| Compound | System | Theory | Remark | Infrared intensity (per cell, field normal to the surface) [km/mol] |
|---|---|---|---|---|
| α-quartz SiO2(10-10) with a vicinal OH density of 7.6 per nm² | band of the umbrella of CH3 bonded to Si (3 modes per cell) at the reacting site after the step O-H* + SiMe3(NMe2) → O-SiMe3* + HNMe2, simulation cell of 1.3 nm² | HSE06-D3(BJ) | not checked against measurements; the product may have lower forms | 19 |